First-principles data

HSE run on AlSb in F-43m, -2.4% biaxial strain in the (001) plane finished: calculated electronic band gap = 1.56 eV [experiment: unstrained AlSb (zincblende, F-43m): band gap = 1.6 eV (0 K)]
SCAN0 run on zinc-blende BP, -0.8% [001] uniaxial strain finished: calculated electronic band gap = 2.67 eV [experiment: unstrained BP (adamantine, F-43m): band gap = 2.0 eV (300 K)]